compound, case, theory, remark, ⁷¹Ga quadrupole coupling constant (C_Q) [MHz]
amorphous InGaZnO4 of low density (5.24 g/cm³), "Ga atom (bonded to 4 O at 1.82 to 1.88 Å), defect-free, quenched sample 8", LAK on r²SCAN geometries, "such values missed their lab check; a learned potential made the glass; the sign means little, as η is near 1", -8.2